Within r2SCAN+rVV10, non-polar orthorhombic (Pbcn) ZrO2 with Sc on 3.12% of the cation sites and Cl on 1.56% of the anion sites (stress-free, one quasi-random Zr31ScO63Cl cell) is found to have an ECN(Sc) of 5.1, an average length of bonds to Sc of 2.106 Å, an ECN(Zr) of 5.7, an average length of bonds to Zr of 2.096 Å, an ECN(Cl) of 3.6 and an average length of bonds to Cl of 2.549 Å.